First-principles data

We ran HSE06 on MgBe3Te4 in I-42m and found that its theoretical band gap is 2.73 eV. When AgBeAlTe3 in C2221 is calculated with HSE06, the theoretical band gap is 2.41 eV. We ran HSE06 on Al1 Ge1 Mg1 O6 Y1 in P2$_{1}$/c and found that its theoretical band gap is 5.55 eV. When Ag2 Gd1 Ir2 Li1 O24 S6 in Cc is calculated with r2SCAN, the theoretical band gap is 2.29 eV.